Computed values

| crystal | system | functional | remark | result |
|---|---|---|---|---|
| amorphous In-Zn oxide (In:Zn = 5:1) | In atom (bonded to 6 O at 2.07 to 2.28 Å), defect-free, quenched sample 3 | HSE06 on r2SCAN geometries | such values missed their lab check, which had only other elements; a learned potential made the glass; the sign means little, as η is near 1 | C_Q (e²qQ/h) of ¹¹⁵In 154 MHz |
| non-crystalline In–Ga–Zn oxide with [In]:[Ga]:[Zn] = 2:1:1 | In atom (bonded to 7 O; 3.67 Å from the defect) at interstitial H (charge -1; as H on metal; nearest metals In at 1.8 Å, In at 1.9 Å, Zn at 2.7 Å, Zn at 3.0 Å and In at 3.2 Å) | r²SCAN | such values missed their lab check, which had only other elements; a learned potential made the glass; usually not the lowest form at this charge | C_Q (e²qQ/h) of ¹¹⁵In 240 MHz; η_Q 0.42 |
| melt-quenched amorphous InGaZnO₄ (quench rate 3 K/ps) | In atom (bonded to 6 O; 3.19 Å from the defect) at an O vacancy with one H 2.4 Å away (charge -1; as H on metal; the missing O was bonded to 2 Ga and 1 Zn; the metals nearest to the vacant site are Zn at 1.4 Å, Ga at 1.4 Å, Ga at 2.0 Å, Zn at 3.4 Å and Zn at 3.7 Å) | HSE06 on r2SCAN geometries | such values missed their lab check, which had only other elements; a learned potential made the glass; it may ionize in a larger cell; metals trap two of the electrons, and in HSE06 such forms are almost never as stable as charge +1 | C_Q (e²qQ/h) of ¹¹⁵In -134 MHz |
| amorphous In-Ga mixed oxide with a molar In-to-Ga ratio of 1:2 | In atom (bonded to 6 O; 3.97 Å from the defect) at an O vacancy holding two H (charge +2; as one H on metal and a hydroxyl; the missing O was bonded to 3 Ga; nearest metals Ga at 1.8 Å, Ga at 2.3 Å, Ga at 2.7 Å, Ga at 3.0 Å and Ga at 3.0 Å) | LAK on r2SCAN geometries | such values missed their lab check, which had only other elements; a learned potential made the glass | C_Q (e²qQ/h) of ¹¹⁵In 151 MHz |
| amorphous In-Ga oxide (In:Ga = 1:1) | In atom (bonded to 5 O; 3.66 Å from the defect) at interstitial H (charge +1; as a hydroxyl; nearest metals In at 2.5 Å, Ga at 2.5 Å, Ga at 2.7 Å, Ga at 3.1 Å and Ga at 3.1 Å) | HSE06 on r2SCAN geometries | such values missed their lab check, which had only other elements; a learned potential made the glass; includes a lasting rearrangement of the glass | C_Q (e²qQ/h) of ¹¹⁵In 92 MHz |
| non-crystalline In–Ga–Zn oxide with [In]:[Ga]:[Zn] = 1:1:2 | In atom (bonded to 4 O at 2.06 to 2.16 Å), pristine structure from quench run 8 | HSE06 on r2SCAN geometries | such values missed their lab check, which had only other elements; a learned potential made the glass | C_Q (e²qQ/h) of ¹¹⁵In -268 MHz |
| amorphous In-Ga-Zn oxide (In:Ga:Zn = 2:3:1) | In atom (bonded to 6 O; 3.58 Å from the defect) at an O vacancy (charge 0; the missing O was bonded to 1 In and 2 Ga; nearest metals In at 1.6 Å, Ga at 1.8 Å, Ga at 2.1 Å, In at 2.9 Å and In at 3.6 Å) | r²SCAN | such values missed their lab check, which had only other elements; a learned potential made the glass; the sign means little, as η is near 1 | C_Q (e²qQ/h) of ¹¹⁵In 66 MHz; η_Q 0.95 |
| amorphous In-Ga-Zn oxide (In:Ga:Zn = 5:1:6) | In atom (bonded to 5 O; 2.04 Å from the defect) at an O vacancy with one H 2.7 Å away (charge -1; as H on metal; the missing O was bonded to 1 In and 3 Zn; the metals nearest to the vacant site are Zn at 1.6 Å, Zn at 1.8 Å, In at 2.0 Å, Zn at 2.2 Å and Zn at 3.1 Å) | HSE06 on r2SCAN geometries | such values missed their lab check, which had only other elements; a learned potential made the glass; it may ionize in a larger cell; metals trap two of the electrons, and in HSE06 such forms are almost never as stable as charge +1 | C_Q (e²qQ/h) of ¹¹⁵In 265 MHz |
| amorphous In-Ga-Zn oxide (In:Ga:Zn = 1:3:2) | In atom (bonded to 5 O at 2.05 to 2.24 Å), defect-free, quenched sample 8 | r²SCAN | such values missed their lab check, which had only other elements; a learned potential made the glass; the sign means little, as η is near 1 | C_Q (e²qQ/h) of ¹¹⁵In 227 MHz; η_Q 0.96 |
| non-crystalline In–Ga–Zn oxide with [In]:[Ga]:[Zn] = 5:1:3 | In atom (bonded to 6 O; 3.00 Å from the defect) at an O vacancy holding one H (charge -1; as H on metal; the missing O was bonded to 1 In, 1 Ga and 1 Zn; nearest metals Zn at 1.5 Å, In at 2.1 Å, Ga at 2.5 Å, Zn at 3.3 Å and Zn at 3.4 Å) | r²SCAN | such values missed their lab check, which had only other elements; a learned potential made the glass; it may ionize in a larger cell; metals trap two of the electrons, and in HSE06 such forms are almost never as stable as charge +1; the sign means little, as η is near 1 | C_Q (e²qQ/h) of ¹¹⁵In 107 MHz; η_Q 0.91 |
| non-crystalline In–Ga–Zn oxide with [In]:[Ga]:[Zn] = 4:1:1 | In atom (with a share of the trapped electrons; neighbours O at 2.17, 2.18, 2.20 and 2.26 Å; H at 2.12 Å; nearest metal In at 2.69 Å; 1.79 Å from the defect) at an O vacancy holding one H (charge -1; as H on metal; the missing O was bonded to 4 In; nearest metals In at 1.8 Å, In at 2.1 Å, In at 2.5 Å, In at 2.5 Å and Ga at 3.4 Å) | HSE06 on r2SCAN geometries | such values missed their lab check, which had only other elements; a learned potential made the glass; it may ionize in a larger cell; metals trap two of the electrons, and in HSE06 such forms are almost never as stable as charge +1 | C_Q (e²qQ/h) of ¹¹⁵In -203 MHz; η_Q 0.15 |
| amorphous In-Ga mixed oxide with a molar In-to-Ga ratio of 3:1 | In atom (with a share of the trapped electrons; neighbours O at 2.11, 2.21, 2.23 and 2.24 Å; nearest metal In at 2.81 Å; 2.28 Å from the defect) at an O vacancy holding one H (charge -1; as H on metal; the missing O was bonded to 4 In; nearest metals In at 2.0 Å, In at 2.3 Å, In at 2.3 Å, In at 2.3 Å and In at 3.6 Å) | HSE06 on r2SCAN geometries | such values missed their lab check, which had only other elements; a learned potential made the glass; it may ionize in a larger cell; metals trap two of the electrons, and in HSE06 such forms are almost never as stable as charge +1; the sign means little, as η is near 1 | C_Q (e²qQ/h) of ¹¹⁵In -326 MHz; η_Q 0.87 |